HfHCl₂ → HfCl₂ + H (gas phase)
functional: r2SCAN-D4//ωB97X-D3(BJ)
remark: not checked against measurements
BDE at 0 K: 3.15 eV

gas-phase dissociation ZrCl2(OEt) → ZrCl(OEt) + Cl
functional: PBE0-D3(BJ)//ωB97X-D3(BJ)
remark: not checked against measurements; a ground state's spin is unsure
BDE at 0 K: 5.33 eV

unimolecular gas-phase decomposition of AuCl(N₂) to AuCl + N₂
functional: r2SCAN-D4//ωB97X-D3(BJ)
remark: not checked against measurements
BDE at 0 K: 1.48 eV

gas-phase dissociation GeH2(SMe2) → GeH(SMe2) + H
functional: r2SCAN-D4//ωB97X-D3(BJ)
remark: not checked against measurements
BDE at 0 K: 2.88 eV

gas-phase dissociation MoO2Et → MoO2 + C2H5
functional: B2GP-PLYP-D3(BJ)//ωB97X-D3(BJ)
remark: not checked against measurements
BDE at 0 K: 3.13 eV

the gas-phase dissociation ZrF3Cl → ZrF2Cl + F
functional: B2GP-PLYP-D3(BJ)//ωB97X-D3(BJ)
remark: not checked against measurements
BDE at 0 K: 6.63 eV

gas-phase dissociation SiI(NMe2)2 → SiI(NMe2) + NMe2
functional: PBE0-D3(BJ)//ωB97X-D3(BJ)
remark: not checked against measurements
BDE at 0 K: 2.06 eV

the gas-phase dissociation GeCl(OEt) → GeCl + OEt
functional: PBE0-D3(BJ)//ωB97X-D3(BJ)
remark: not checked against measurements; a structure keeps a stray imaginary mode
BDE at 0 K: 3.73 eV

gas-phase dissociation HCOOMe → OCH3 + HCO, parent molecule: methyl formate
functional: B2GP-PLYP-D3(BJ)//ωB97X-D3(BJ)
remark: not checked against measurements
BDE at 0 K: 4.18 eV

the gas-phase dissociation MnMe(CO) → Mn(CO) + CH3
functional: CCSD(T)//ωB97X-D3(BJ)
remark: not checked against measurements; spin-contaminated; a structure keeps a stray imaginary mode; a ligand is only loosely held, with no true bond
BDE at 0 K: 1.85 eV

gas-phase dissociation Mo(allyl)2 → Mo(allyl) + allyl
functional: r2SCAN-D4//ωB97X-D3(BJ)
remark: not checked against measurements; a ground state's spin is unsure
BDE at 0 K: 3.04 eV

PO₂I → PO₂ + I (gas phase)
functional: ωB97M-V//ωB97X-D3(BJ)
remark: not checked against measurements
BDE at 0 K: 2.10 eV